At the GW (G0W0@r²SCAN) level, rhombohedral SbInF6 (R-3) (lattice parameters set to SbRhF6 values) shows a calculated band gap of 5.5 eV.